DFT results

HfZrS4 [#10] was studied in PET-MAD-S 1.6+D3(BJ) (machine-learned potential), where its V/N equals 22.6 Å^3/atom. Within LDA, a neutral W vacancy (8-fold site) in NbW2Mo2 [I4mm] (25-atom cell) is found to have a density of states within about 0.4 eV of the Fermi energy of 0.662 states/eV per atom. Mg substituting for Al (site 1 of 2) in ScGaAl2N4 [P3m1] (1 in 8) was studied in PET-OMat-S (machine-learned potential), where its energy of substitution equals 2.39 eV. The (0001) surface of ilmenite CdSnO3 [R-3] (15.0 Å film) was studied in PBE, where its E_vac − E_CBM equals 4.83 eV. Within PBEsol, YSc3Cu4 [#229] is found to have a longitudinal acoustic velocity (polycrystalline average) of 5.075 km/s, a transverse wave speed c_T in a polycrystalline solid of 2.687 km/s and a Debye temperature (elastic) of 344.9 K. Within LDA, L10 PtZn(110) (thickness t = 10.2 Å) (remark: doubtful) is found to have a density of states within about 0.2 eV of the Fermi energy of 0.325 states/eV per atom. A neutral missing In atom (site 1 of 4) in In4GaAs5 [#8] (30-atom simulation cell) was studied in r2SCAN, where its average displacement of first-nearest-neighbor atoms away from the defect site equals -0.305 Å and its largest displacement of a host atom equals 0.350 Å. LuNbO4(001) [#13] (thickness t = 10.5 Å) was studied in PBE, where its mean NN distance equals 1.941 Å, its film thickness measured between the outermost atomic centers equals 9.874 Å and its shortest interatomic distance equals 1.836 Å. Within PBE, AlIn [#123] is found to have a lattice constant a of 3.207 Å, a cell parameter along the c axis of 4.288 Å, a density ρ of 5.340 g/cm³, a mean NN distance of 3.121 Å and a shortest interatomic distance of 3.121 Å. Within r2SCAN+D4, a neutral missing Sb atom in tetradymite-type Sb2SeTe2 (35-atom supercell, referenced to the pure elements) (remark: doubtful: it includes the strain energy of another functional's geometry) is found to have a formation energy E_f of 1.60 eV. Within HSE06@PBE, a (010)-oriented slab of InAl2P3 (film thickness ~12 Å, {110}-oriented with respect to the parent cubic axes, As in place of the outermost P) is found to have a calculated minimum vertical band gap of 2.405 eV. An ultrathin sheet of 2H epsilon-GaSe (4-layer) was studied in PBE+D3(BJ), where its cleaving energy equals 0.30 J m⁻². Li2TaNbO6(11-20) [#148] (thickness t = 7.8 Å) was studied in HSE06@PBE (remark: doubtful: the cell's symmetry or starting geometry may have kept it from a lower structure), where its calculated minimum vertical band gap equals 4.609 eV. A neutral Cu interstitial in Mg3Sb2 [P-3m1] (under -1.5% of biaxial strain in the (0001) plane, 45-atom cell, Mg-rich) was studied in AM05 (remark: doubtful: it includes the strain energy of another functional's geometry), where its formation energy E_f equals 0.72 eV. P incorporated on the S sublattice (site 5 of 5) in Mo4S5Se3 [#156] (1/15 substitution) was studied in PBE+D3(BJ), where its lattice constant a equals 3.202 Å, its cell parameter along the c axis equals 24.36 Å, its average distance from the impurity site to the 3 nearest atoms equals 2.416 Å and its volumetric strain based on volume per atom equals -0.773 %. Within GLLB-SC, a (110)-oriented slab of LiI (film thickness ~11 Å) is found to have a calculated minimum vertical band gap of 6.823 eV.